Compound & Case & Method & Kinetic energy of AlF$_2$ along the surface normal at t = 78.32 fs [eV] & Kinetic energy of AlF$_2$ along the surface normal at t = 100.63 fs [eV] \\
\hline
AlN(0001) with 75% of a monolayer of F, counted per top Al atom & recoil ejection of AlF2 from the surface, outward-normal kick to the whole AlF$_2$ group incl. shared ligands, 3 Al-N and 2 F-Al bonds to the surface, Al 1.69 Å below the highest atom, 1.00 nm² cell, 0 K, one trajectory, 18.94 eV recoil & r²SCAN molecular dynamics & 2.05 & 1.49 \\